Calculated properties

## indium zinc oxide (amorphous, 1 In per 5 Zn), Zn atom (bonded to 4 O; 2.87 Å from the defect) at interstitial H (charge -1; as H on metal; nearest metals Zn at 1.6 Å, Zn at 1.7 Å, Zn at 2.9 Å, Zn at 3.2 Å and Zn at 3.2 Å)
r²SCAN results
remark: not checked against measurements; a learned potential made the glass; usually not the lowest form at this charge; includes a lasting rearrangement of the glass; without the cell's charged background, about 0.2 eV higher per unit of positive charge; with the core hole its sign may differ
initial-state ΔBE(Zn 1s) vs. the Zn mean in the defect-free film: -0.69 eV
change in the atom's initial-state Zn 1s binding energy on introducing the defect: -0.44 eV

## indium zinc oxide (amorphous, 1 In per 2 Zn), Zn atom (bonded to 4 O; 3.59 Å from the defect) at interstitial H (charge -1; as a hydroxyl; nearest metals Zn at 2.3 Å, Zn at 2.4 Å, In at 2.8 Å, Zn at 3.0 Å and In at 3.0 Å)
r²SCAN results
remark: not checked against measurements; a learned potential made the glass; it may ionize in a larger cell; metals trap two of the electrons, and in HSE06 such forms are almost never as stable as charge +1; without the cell's charged background, about 0.2 eV higher per unit of positive charge; with the core hole its sign may differ
initial-state ΔBE(Zn 1s) vs. the Zn mean in the defect-free film: -0.22 eV
change in the atom's initial-state Zn 1s binding energy on introducing the defect: -0.01 eV

## amorphous InGaZnO4 (a-InGaZnO4), Zn atom (neighbours O at 1.90, 1.94 and 2.14 Å; H at 1.62 Å; nearest metal Ga at 3.05 Å; 1.62 Å from the defect) at interstitial H (charge -1; as H on metal; nearest metals Zn at 1.6 Å, In at 1.9 Å, Zn at 2.5 Å, Ga at 3.5 Å and Ga at 3.5 Å)
r²SCAN results
remark: not checked against measurements; a learned potential made the glass; usually not the lowest form at this charge; without the cell's charged background, about 0.2 eV higher per unit of positive charge; with the core hole its sign may differ
initial-state ΔBE(Zn 1s) vs. the Zn mean in the defect-free film: 0.40 eV
change in the atom's initial-state Zn 1s binding energy on introducing the defect: 0.14 eV

## gallium zinc oxide (amorphous, 1 Ga per 2 Zn), Zn atom (bonded to 5 O; to 4 O without the defect; 2.37 Å from the defect) at interstitial H (charge +1; as a hydroxyl; nearest metals Zn at 2.4 Å, Zn at 2.4 Å, Zn at 2.4 Å, Ga at 2.6 Å and Zn at 2.8 Å)
r²SCAN results
remark: not checked against measurements; a learned potential made the glass; includes a lasting rearrangement of the glass; without the cell's charged background, about 0.2 eV higher per unit of positive charge; with the core hole its sign may differ
initial-state ΔBE(Zn 1s) vs. the Zn mean in the defect-free film: -0.93 eV
change in the atom's initial-state Zn 1s binding energy on introducing the defect: -0.15 eV